{"compound": "Ru(0001), with a quarter layer of O in hcp hollows (2×2)", "system": "surface Ru atom (bonded to 9 Ru, and to O of the adsorbate; 1.1 Å below the adsorbate-free surface's top heavy atom) beside intact adsorbed WOCl4, coverage 0.99 per nm²", "method": "RPBE ΔSCF on r2SCAN+rVV10 geometries", "remark": "its lab check passed, but had no case like this; at best metastable, as a reacted form is lower", "EB(Ru 3d5/2) (EF = 0, calibrated to one experimental line) [eV]": 279.68, "Ru 3d5/2 relative binding energy (substrate line set to zero) [eV]": -0.32}